Computed values

[DFT-PBEsol] TiNi3Si4 (Pm), neutral Ni-on-Ti antisite, 32-atom cell: electronic density of states near the Fermi level (within about 0.4 eV) = 0.509 states/eV per atom
[r2SCAN+SOC] Zr3TaPt2Ge4 (Cm): electronic density of states near the Fermi level (within about 0.4 eV) = 0.469 states/eV per atom
[DFT-PBEsol] HfPt6Ag (P4/mmm, #123), neutral Hf monovacancy, 32-atom host supercell: electronic density of states near the Fermi level (within about 0.4 eV) = 0.854 states/eV per atom
[DFT-HSE06] Ru5Si3 (P63/mcm), neutral Si-on-Ru antisite (14-fold site), 32-atom cell: electronic density of states near the Fermi level (within about 0.4 eV) = 0.348 states/eV per atom
[DFT-HSE06] MoIr3 (P63/mmc, #194), substitutional In on the Ir site, 1 of 18 replaced: electronic density of states near the Fermi level (within about 0.4 eV) = 0.501 states/eV per atom
[DFT-r2SCAN] IrO2 (Pa-3, #205), substitutional Cd on the Ir site, 6.25% Cd doping: electronic density of states near the Fermi level (within about 0.4 eV) = 0.598 states/eV per atom
[DFT-r2SCAN] Fe6CoPtNi4 (Cm): electronic density of states near the Fermi level (within about 0.4 eV) = 0.740 states/eV per atom, spin polarisation near the Fermi level = -64.15 %, highest spin magnetic moment among all atomic sites = 3.031 Bohr magnetons
[DFT-PBEsol] HfTi2Ga2 (P4/mbm, #127), substitutional Hg on the Ga site, 6.25% Hg doping (remark: doubtful: the cells may differ in a second way, such as a distortion that only some of them made, so their differences needn't come from the stated change): electronic density of states near the Fermi level (within about 0.4 eV) = 1.015 states/eV per atom
[DFT-r2SCAN] Ti4Ir7Si6 (Im-3m, #229), substitutional Mg on the Ti site, 1 of 8 replaced: electronic density of states near the Fermi level (within about 0.4 eV) = 0.296 states/eV per atom
[DFT-PBEsol] TaSi2C3 (I-4m2, #119): electronic density of states near the Fermi level (within about 0.4 eV) = 0.368 states/eV per atom
[DFT-HSE06] MoNiSi (Pnma, #62): electronic density of states near the Fermi level (within about 0.4 eV) = 0.440 states/eV per atom
[HISS] HfZr6In (P4/mmm, #123), neutral Zr monovacancy (next to 4 In and 8 Zr), 32-atom host supercell: electronic density of states near the Fermi level (within about 0.4 eV) = 0.879 states/eV per atom
[r2SCAN+rVV10] YNiB4 (I4/mmm), neutral Y vacancy (site 2 of 2), 24-atom cell: electronic density of states near the Fermi level (within about 0.4 eV) = 0.239 states/eV per atom
[DFT-r2SCAN] In4NP2As (Pmm2, #25), neutral In monovacancy (next to 2 As and 2 P), 32-atom host supercell: electronic density of states near the Fermi level (within about 0.4 eV) = 0.247 states/eV per atom
[AM05] Li3Tl (Fm-3m, #225), substitutional Ge on the Tl site, 1 of 8 replaced: electronic density of states near the Fermi level (within about 0.4 eV) = 0.377 states/eV per atom
[v2-sregTM] UMn4P2 (P42/mnm, #136): electronic density of states near the Fermi level (within about 0.4 eV) = 1.402 states/eV per atom